Simulation summary

Crystal  System  Functional  Remark  ε_HOMO relative to E_vac on the atom's side [eV]  LUMO level, with the atom-side vacuum level as zero [eV]
one Ta atom on free-standing monolayer 1H-WSe2 with one Se vacancy in the upper face  where it lands from above, in a periodic sheet of 80 atoms  r²SCAN+rVV10  -  -4.07  -3.54
one vanadium atom on an unsupported 1H-MoS2 monolayer with two neighbouring sulfur vacancies on the upper side  adsorbed from above, 79-atom sheet supercell  r²SCAN+rVV10  -  -5.57  -4.68
one copper atom on an unsupported, defect-free hexagonal bilayer of SiO2  adsorption site, 84-atom periodic sheet  r²SCAN+rVV10  -  -4.78  -3.36
Y single atom on defective free-standing 1H-MoS2 monolayer with one missing Mo atom  adsorption site, 80-atom periodic sheet  r²SCAN+rVV10  -  -4.66  -4.29
one Cu atom on a free-standing pristine HfS2 monolayer with the octahedral 1T structure  adsorption site, 48-atom periodic sheet  HSE06+rVV10 on r²SCAN+rVV10 geometries  the spin state depends on the k-mesh  -5.09  -4.78
lone Hf atom on a free-standing 1H-MoS2 sheet, one layer thick, with Nb substituting for one Mo  adsorption site, 81-atom periodic sheet  HSE06+rVV10 on r²SCAN+rVV10 geometries  -  -4.80  -3.93
lone In adatom on a suspended h-BN sheet, one layer thick, with one SW defect  adsorbed from above, 72-atom sheet supercell  HSE06+rVV10 on r²SCAN+rVV10 geometries  the atom heals the defect  -3.11  -2.22
one Na atom on free-standing monolayer 1H-MoS2 with one S vacancy in the upper face, at 2% biaxial tension  where it lands from above, in a periodic sheet of 80 atoms  r²SCAN+rVV10  -  -5.07  -4.48